{"compound": "orthorhombic GaIn2N2Sb", "space_group": "Imm2", "method": "r²SCAN", "theoretical density [g/cc]": 6.532, "average nearest-neighbor distance [angstrom]": 2.155, "length of lattice vector a [angstrom]": 3.767, "lattice parameter b [angstrom]": 10.98, "cell length c [angstrom]": 5.518, "⟨d⟩ from the N site to its 4 NNs [angstrom]": 2.167}